{"compound": "WC", "space_group": "Cmcm, No. 63", "system": "on the lattice of WB", "method": "r2SCAN meta-GGA", "average DOS within approximately ±0.2 eV of the Fermi level [states/eV per atom]": 0.403, "mean Fermi velocity ⟨v_F⟩ [10⁵ m/s]": 6.401}
{"compound": "CoPt₈", "space_group": "I4/mmm, No. 139", "method": "vdW-DF2", "atomic volume [Å³ per atom]": 16.9}
{"compound": "MgZn2Se3", "space_group": "P-3m1", "method": "MACE-MPA-0 (machine-learned potential)", "polycrystalline shear modulus in the Voigt-Reuss-Hill approximation [GPa]": 35.35, "modulus of elasticity (Hill average) [GPa]": 90.39, "elastic stiffness c11 [GPa]": 117.8, "elastic stiffness c12 [GPa]": 45.49, "elastic stiffness c13 [GPa]": 41.41, "elastic stiffness c33 [GPa]": 119.5}
{"compound": "GaAl₄N₅", "space_group": "R3m, No. 160", "system": "at 4 GPa", "method": "DFT (PBEsol)", "remark": "without LO-TO splitting", "top zone-centre optical mode [1/cm]": 856}
{"compound": "InGa4Sb3P2", "space_group": "Imm2", "method": "r2SCAN meta-GGA", "atomic volume [Å³ per atom]": 26.3}
{"compound": "Mo₈Pd", "space_group": "I4/mmm, No. 139", "method": "r2SCAN meta-GGA", "elastic stiffness c33 [GPa]": 423.3, "elastic stiffness c44 [GPa]": 76.45, "Poisson's ratio from the Hill-averaged bulk and shear moduli": 0.353, "longitudinal acoustic velocity (polycrystalline average) [km/s]": 5.936, "speed of sound (shear waves, polycrystal) [km/s]": 2.832, "Debye temperature Θ_D from the average sound velocity [K]": 379.1}
{"compound": "B₃N₂P", "space_group": "C222, No. 21", "method": "DFT (PBEsol)", "incompressibility [GPa]": 269}
{"compound": "MgTiIrPt", "space_group": "I-4m2, No. 119", "method": "PBEsol+DMFT", "largest lasting magnetic moment of any d shell in the paramagnetic regime [μB]": 0.037, "largest equal-time local magnetic moment of any d shell [μB]": 1.562, "quasiparticle mass renormalisation": 1.081}
{"compound": "HgIn₂Se₂", "space_group": "R-3m, No. 166", "method": "DFT (PBEsol)", "remark": "doubtful: it relaxed to a cell whose proportions differ from the given one's by over 8%", "incompressibility [GPa]": 18}
{"compound": "BaCaF₄", "space_group": "I4₁/amd, No. 141", "method": "r2SCANh", "calculated minimum direct band gap [eV]": 8.595}
{"compound": "MgYPt₂Si₂", "space_group": "P-3m1, No. 164", "method": "r2SCAN meta-GGA", "a-axis lattice constant [Å]": 4.218, "unit-cell edge length c [Å]": 6.798, "theoretical density [g cm⁻³]": 8.869, "nearest-neighbor distance averaged over all atoms [Å]": 2.616}
{"compound": "MoN", "space_group": "P63/mmc", "system": "+0.5% uniaxial strain along [0001]", "method": "DFT (PBEsol)", "lowest q = 0 optical phonon frequency ν_opt (minus sign if imaginary) [1/cm]": 114.5}
{"compound": "HfCuZn₄", "space_group": "P6/mmm, No. 191", "method": "MS2", "average DOS within approximately ±0.2 eV of the Fermi level [states/eV per atom]": 0.388}
{"compound": "Rb₂CaCd₂Te₄", "space_group": "C2/m, No. 12", "system": "on the lattice of Cs2CaCd2Te4", "method": "r2SCAN meta-GGA", "lowest q = 0 optical phonon frequency ν_opt (minus sign if imaginary) [1/cm]": 37.49, "ε_∞ (isotropic average)": 5.144, "long-wavelength index of refraction (isotropic average)": 2.268}
{"compound": "BaPt3Cu2", "space_group": "P6/mmm", "method": "DFT (PBEsol)", "bulk resistivity at room temperature [μΩ·cm]": 21.7}
{"compound": "TaWV2S8", "space_group": "P3m1", "method": "r2SCAN+D3(BJ)", "atomic volume [Å³ per atom]": 18.1}
{"compound": "TaAlSn", "space_group": "Imma, No. 74", "method": "HSE06 hybrid DFT", "speed of sound (shear waves, polycrystal) [km/s]": 2.564, "Debye temperature Θ_D from the average sound velocity [K]": 301.2}
{"compound": "HfInSe", "space_group": "P4/nmm", "method": "optB86b-vdW", "atomic volume [Å³ per atom]": 21.2}
{"compound": "YAgSe₂", "space_group": "C2, No. 5", "method": "r2SCAN meta-GGA", "calculated band gap E_g [eV]": 1.32}
{"compound": "MnGaGe", "space_group": "P4/nmm, No. 129", "system": "-0.8% uniaxial strain along [100]", "method": "BEEF-vdW", "remark": "doubtful", "elastic strain energy [meV per atom]": 0.333, "σ (uniaxial, tension positive) [GPa]": -0.745}
{"compound": "Cr₂Ni₃AuPd₂", "space_group": "Fmmm, No. 69", "method": "SevenNet-0 (machine-learned potential)", "ΔH_f [eV atom⁻¹]": 0.04}
{"compound": "CdS", "space_group": "P4₂/mnm, No. 136", "system": "-2.4% uniaxial strain along [110]", "method": "DFT (PBEsol)", "remark": "doubtful", "static dielectric constant": 9.1, "experiment": "unstrained CdS (wurtzite, P63mc): static permittivity = 9.12 (one of two listed values)"}
{"compound": "MgZnBe₂Se₄", "space_group": "I-4, No. 82", "method": "DFT (PBEsol)", "ε_∞ (isotropic average)": 6.109, "long-wavelength index of refraction (isotropic average)": 2.471, "double refraction (n_e − n_o)": -0.036}
{"compound": "Li₄Cl₃Br", "space_group": "Pm-3m, No. 221", "system": "+1.2% biaxial strain in the (001) plane", "method": "DFT (PBEsol)", "elastic strain energy [meV per atom]": 0.971, "average of the two in-plane principal stresses (tension taken as positive) [GPa]": 0.732}